formula & space group & case & theory & mean phonon thermal conductivity κ$_{ph}$ at 300 K and 20 nm grain size from the Boltzmann transport equation with a machine-learned interatomic potential [W m⁻¹ K⁻¹] \\
\hline
AlSiCN & No. 156 & temperature: 300, grain: 20 & Boltzmann equation in PET-MAD, on a structure that the potential relaxed and DFT didn't & 29.70 \\